Computed values

r²SCAN with HSE06 band edges run on LaBiCu2O2Se2 [P4mm], Mg on La's site finished: (0/-1) thermodynamic transition level above the valence band edge = 0.01 eV, (0/-1) thermodynamic transition level below the conduction band edge = 1.00 eV
r²SCAN+rVV10 with HSE06 band edges run on MgZnSe2 [I-42d], Mg vacancy, in the growth that favours it most (remark: further charges may be stable) finished: E_form (EF at midgap) = 1.46 eV
r²SCAN with HSE06 band edges run on CuLa3O2S3 [Pnma, orthorhombic], N-on-S substitution, growth environment most conducive to this defect, lattice site 4c (0.09, 0.25, 0.43) finished: formation energy (charge +1, Fermi level at VBM) = 3.52 eV, formation energy (charge 0, Fermi level at VBM) = 2.70 eV, formation energy (charge -1, Fermi level at VBM) = 3.23 eV
r2SCAN run on La2O2Te [I4/mmm, tetragonal], (103) surface, terminated by O over La2Te, from the bulk band edges finished: electron affinity χ = 1.74 eV
HSE06 run on Si2BP [I-42d, tetragonal], (101) surface, terminated by a half layer of Si over P, from the bulk band edges finished: electron affinity χ = 4.47 eV
r2SCAN run on ZnPtY [Pnma, orthorhombic], (001) surface, terminated by Zn over Pt finished: γ_surf = 1.51 J/m^2
r2SCAN run on monoclinic ZrO2 [P2_1/c, monoclinic], Sr–Ti defect pair (Sr_Zr–Ti_Zr) finished: complex binding energy (energy cost of separating the pair) for Sr_Zr^-2 + Ti_Zr^0 -> (Sr_Zr–Ti_Zr)^-2 = 0.44 eV, complex binding energy (energy cost of separating the pair) for Sr_Zr^-2 + Ti_Zr^-1 -> (Sr_Zr–Ti_Zr)^-3 = -0.13 eV
r2SCAN run on Ni4Ta5P4 [I4/m, tetragonal] finished: formation energy = -0.84 eV atom⁻¹
HSE06 run on Li2O2 [C2/m, monoclinic], N-on-O substitution finished: (+1/0) thermodynamic transition level above the valence band edge = 1.29 eV, (+1/0) thermodynamic transition level below the conduction band edge = 3.61 eV, (0/-1) thermodynamic transition level above the valence band edge = 3.82 eV, (0/-1) thermodynamic transition level below the conduction band edge = 1.09 eV
r²SCAN+rVV10 run on PSe [P2_1/c, monoclinic], (10-1) surface, terminated by Se over P finished: γ_surf = 0.15 J/m^2
r²SCAN with HSE06 band edges run on BaSO4 [Pnma, orthorhombic], Y-on-Ba substitution finished: (+1/-1) thermodynamic transition level above the valence band edge = 4.90 eV, (+1/-1) thermodynamic transition level below the conduction band edge = 3.22 eV, (-1/-3) thermodynamic transition level above the valence band edge = 5.92 eV, (-1/-3) thermodynamic transition level below the conduction band edge = 2.19 eV
r2SCAN run on Al2InCa5 [I4/mcm, tetragonal], (101) surface, terminated by a half layer of Ca over Ca and Al finished: E_vac − EF = 2.83 eV
HSE06 run on rutile-like CoC4N6, (110) surface, terminated by N over 2 C, from the bulk band edges finished: electron affinity χ = 3.76 eV
r²SCAN+rVV10 run on meyerhofferite (CaB3O3(OH)5·H2O), (010) surface, terminated by H (out of O2H) over H, 2 O (out of O2H) and H, from the bulk band edges finished: ionisation energy = 6.31 eV
r²SCAN+rVV10 run on C14H12InN5O8 [Aea2, orthorhombic], neutral H vacancy defect, Wyckoff position 8b (0.04, 0.06, 0.65), in the H-rich limit finished: unrelaxed defect formation energy = 2.81 eV, net moment change = 1 μ_B
r²SCAN with HSE06 band edges run on thortveitite-type Y2Si2O7, Cl-on-O substitution, Wyckoff position 2c at (0, 0, 0.5) (remark: further charges may be stable) finished: (+1/-1) thermodynamic transition level above the valence band edge = 5.82 eV, (+1/-1) thermodynamic transition level below the conduction band edge = 0.78 eV
r²SCAN+U run on Ruddlesden-Popper Sr3Fe2O6 [I4/mmm], (103) surface, ending in Sr over 2 O, from the bulk band edges finished: electron affinity χ = 1.10 eV
r²SCAN with HSE06 band edges run on TiHfBa2O6 [P4mm, tetragonal], O vacancy defect, 1b site (0.5, 0.5, 0.96) (remark: further charges may be stable) finished: free-to-bound emission linewidth at room temperature (hole capture in charge state +1) = 0.63 eV
r2SCAN run on bulk 2H-MoS2, interstitial Si (Si_i) diffusion, q = +2 (remark: this method missed its lab check) finished: migration barrier in the (0 0 1) plane = 1.31 eV
DD-RSH-CAM run on SrCa(CO3)2 [Pmc21], O vacancy, site 2b at 0.5 0.15 0.88 finished: (+2/+1) thermodynamic transition level above the valence band edge = 3.87 eV, (+2/+1) thermodynamic transition level below the conduction band edge = 5.57 eV, (+1/0) thermodynamic transition level above the valence band edge = 4.66 eV, (+1/0) thermodynamic transition level below the conduction band edge = 4.79 eV, (0/-1) thermodynamic transition level above the valence band edge = 7.99 eV, (0/-1) thermodynamic transition level below the conduction band edge = 1.46 eV
HSE06 run on orthorhombic ZrPbO3, (001) surface, terminated by O over O and 2 Zr, from the bulk band edges finished: ionisation energy = 5.68 eV
r²SCAN+rVV10 run on RhTa2S6 [C2/m, monoclinic], (20-1) surface, terminated by S over 2 S finished: E_vac − EF = 6.15 eV
RPA+ on r²SCAN's orbitals run on 4H-SiC, interstitial Fe (Fe_i) diffusion, q = +2 (remark: At the highest saddle the closed shell isn't the lowest electronic state; If the spin changes on the way, to 4 unpaired electrons, the barrier in r2SCAN could be as low as 2.48 eV; If the spin changes on the way, to 4 unpaired electrons, the barrier in HSE06 could be as low as 2.27 eV; If the spin changes on the way, to 2 unpaired electrons, the barrier in r2SCAN in the smaller cell could be as low as 2.63 eV; this method missed its lab check) finished: migration barrier in the (0 0 1) plane = 3.18 eV
r2SCAN run on cubic FeGe, (111) surface, terminated by a half layer of Fe over Ge finished: mean surface energy γ = 1.25 J/m^2, mean direction-averaged surface stress (tensile positive) = 1.6 N/m
r2SCAN run on AlAuTa2 [I4/mmm, tetragonal], (112) surface, terminated by AlAuTa2 over AlAuTa2 finished: γ_surf = 2.19 J/m^2
r2SCAN run on Ga9Mn2Sc3 [Immm, orthorhombic], neutral Mn vacancy defect, Mn-rich finished: unrelaxed defect formation energy = 1.01 eV, net moment change = 3.7 μ_B
r2SCAN run on AlPd2Sr2 [Fdd2, orthorhombic], (100) surface, terminated by a half layer of Al over Sr finished: E_vac − EF = 2.87 eV
r²SCAN+rVV10 run on Hf0.857Cr0.143Se2 [P-3m1], random alloy finished: mean nearest-neighbor Hf–Se bond distance = 2.66 Å, mean nearest-neighbor Cr–Se bond distance = 2.57 Å
r²SCAN+U run on MoGaCa2O6 [P2_1/c, monoclinic], (001) surface, terminated by 2 O over GaMo, from the bulk band edges finished: electron affinity χ = 3.98 eV
r²SCAN+rVV10 with HSE06 band edges run on B4 MgSe, interstitial Li atom finished: (+1/0) thermodynamic transition level above the valence band edge = 3.62 eV, (+1/0) thermodynamic transition level below the conduction band edge = 0.07 eV
HSE06 run on HgCu2SiSeS3 [Cm, monoclinic], (110) surface, terminated by a half layer of Hg over S, from the bulk band edges finished: electron affinity χ = 4.23 eV
r2SCAN run on ThAl3 [P63/mmc], (10-11) surface, ending in 2 Al over Th finished: out-of-plane displacement of outer aluminum atoms (positive away from the slab centre) = -0.13 Å